Simulation summary

(101) Ga$_{4}$Cr$_{2}$Sc surface (space group I4/mmm), 11.8 Å film | r2SCAN+rVV10 (remark: doubtful: it includes the strain energy of another functional's geometry) | surface energy: 1.42 J/m²
Al$_{6}$Ge$_{5}$ (space group R-3c), zinc atom occupying a germanium lattice site (4-fold site), 1 in 30 | DFT (PBEsol) | calculated gap between filled and empty levels: 0.000 eV
Pd$_{3}$Sc$_{3}$Mg$_{2}$ (space group P6$_{3}$/mcm), zirconium atom occupying a scandium lattice site, 1 in 12 | DFT (PBEsol) | density of states within about 0.4 eV of the Fermi level: 0.742 states/eV per atom
(001) SrPo surface (space group Fm-3m), 13.5 Å film | PBEsol+SOC | electron affinity: 2.81 eV
zinc-blende AlAs (space group F-43m), Ni substituting for Al, 1 in 16 | DFT-LDA (remark: doubtful: it includes the strain energy of another functional's geometry) | substitution energy: 2.51 eV
ordered NbAs$_{0.375}$P$_{0.625}$ (space group Pmm2) | PBEsol+DMFT | largest lasting moment of a d shell in the paramagnet: 0.054 μB | largest instantaneous moment of a d shell: 1.728 μB
MnRu3 (space group Pmmn) | PET-OMat-S (machine-learned potential) | formation energy: -0.01 eV per atom
SrMoNiP2 (space group I-4m2), (100) surface, 5.8 Å film | HISS (remark: doubtful: it includes the strain energy of another functional's geometry) | surface energy: 1.52 J/m²
(100) AlB$_{5}$N$_{6}$ surface (space group C2), 11.9 Å film | r2SCAN+rVV10 (remark: doubtful: it includes the strain energy of another functional's geometry) | surface energy: 2.59 J/m²
(010) CdAg$_{2}$SiSSe$_{3}$ surface (space group Cm), 4.1 Å film | r2SCAN+D3(BJ)-ATM | surface energy: 0.48 J/m²
γ-TeO$_{2}$, phosphorus atom occupying an oxygen lattice site (next to 1 Te), 12.5% P | DD-RSH-CAM (remark: doubtful) | calculated widest gap near the Fermi level: 2.058 eV [observed: undoped TeO2 (α, P41212): optical gap = 3.75 eV]
CuK$_{2}$Rb$_{3}$As$_{2}$ (space group R-3m) | DFT (PBEsol) | formation energy: -0.30 eV per atom
CrMn2Ni (space group Fm-3m) | r2SCAN meta-GGA (remark: doubtful) | density of states within about 0.4 eV of the Fermi level: 0.761 states/eV per atom | spin polarisation near the Fermi level: 1.30 % | largest spin moment on one atom: 3.394 μB
(110) PdPtCo$_{2}$ surface (space group P4/mmm), 5.6 Å film | DFT (PBEsol) | work function: 5.07 eV
AlAuTa$_{2}$ (space group Immm), platinum atom occupying a gold lattice site, 1 in 9 | HSE06 hybrid DFT (remark: doubtful: it includes the strain energy of another functional's geometry) | substitution energy: -1.20 eV
SnZrSSe$_{3}$ (space group Pmn2$_{1}$) | DFT-LDA | density of states within about 0.4 eV of the Fermi level: 0.278 states/eV per atom